Simulation summary

isolated F⁰–Y⁰ atom pair, zero of energy at infinitely separated atoms, lowest electronic state obtained | scalar-relativistic CCSD(T) (remark: not checked against measurements) | interaction energy ΔE_int at 0.15 Å 11526.8 eV | interaction energy ΔE_int at 0.2 Å 6777.9 eV | interaction energy ΔE_int at 0.25 Å 4281.6 eV | interaction energy ΔE_int at 0.3 Å 2807.7 eV | interaction energy ΔE_int at 0.35 Å 1909.9 eV | interaction energy ΔE_int at 0.4 Å 1346.7 eV
isolated Ni⁰–Ba⁰ atom pair, zero of energy at infinitely separated atoms, lowest electronic state obtained | scalar-relativistic PBE0 (remark: not checked against measurements) | interaction energy ΔE_int at 0.7 Å 707.5 eV | interaction energy ΔE_int at 0.8 Å 419.1 eV | interaction energy ΔE_int at 0.9 Å 247.8 eV | interaction energy ΔE_int at 1 Å 147.9 eV | interaction energy ΔE_int at 1.1 Å 89.67 eV | interaction energy ΔE_int at 1.2 Å 54.98 eV
isolated Ne⁰–Sc⁰ atom pair, zero of energy at infinitely separated atoms, lowest electronic state obtained | scalar-relativistic r2SCAN (remark: not checked against measurements) | interaction energy ΔE_int at 0.125 Å 10496.5 eV | interaction energy ΔE_int at 0.15 Å 7670.5 eV | interaction energy ΔE_int at 0.2 Å 4432.2 eV | interaction energy ΔE_int at 0.25 Å 2769.5 eV | interaction energy ΔE_int at 0.3 Å 1852.1 eV | interaction energy ΔE_int at 0.35 Å 1312.7 eV
isolated Li⁰–Cs⁰ atom pair, zero of energy at infinitely separated atoms, lowest electronic state obtained | scalar-relativistic MP2 (remark: not checked against measurements) | interaction energy ΔE_int at 3 Å -0.216 eV
isolated Br⁰–Cs⁰ atom pair, zero of energy at infinitely separated atoms, lowest electronic state obtained | scalar-relativistic Hartree-Fock (remark: not checked against measurements) | interaction energy ΔE_int at 1.3 Å 86.07 eV | interaction energy ΔE_int at 1.4 Å 61.16 eV | interaction energy ΔE_int at 1.5 Å 43.67 eV | interaction energy ΔE_int at 1.6 Å 31.32 eV | interaction energy ΔE_int at 1.8 Å 16.13 eV | interaction energy ΔE_int at 2 Å 7.428 eV
isolated N⁰–Ta⁰ atom pair, zero of energy at infinitely separated atoms, lowest electronic state obtained | scalar-relativistic LDA (remark: not checked against measurements; lacks spin-orbit coupling, which matters here) | interaction energy ΔE_int at 1.4 Å -5.129 eV | interaction energy ΔE_int at 1.5 Å -7.427 eV
isolated P⁰–Xe⁰ atom pair, zero of energy at infinitely separated atoms, lowest electronic state obtained | scalar-relativistic Hartree-Fock (remark: not checked against measurements) | interaction energy ΔE_int at 1.2 Å 80.64 eV | interaction energy ΔE_int at 1.3 Å 56.83 eV | interaction energy ΔE_int at 1.4 Å 39.81 eV | interaction energy ΔE_int at 1.5 Å 27.84 eV | interaction energy ΔE_int at 1.6 Å 19.56 eV | interaction energy ΔE_int at 1.8 Å 10.03 eV
isolated F⁰–Cu⁰ atom pair, zero of energy at infinitely separated atoms, lowest electronic state obtained | scalar-relativistic MP2 (remark: not checked against measurements) | interaction energy ΔE_int at 0.45 Å 690.0 eV | interaction energy ΔE_int at 0.5 Å 492.1 eV | interaction energy ΔE_int at 0.6 Å 266.5 eV | interaction energy ΔE_int at 0.7 Å 153.7 eV | interaction energy ΔE_int at 0.8 Å 91.42 eV | interaction energy ΔE_int at 0.9 Å 53.74 eV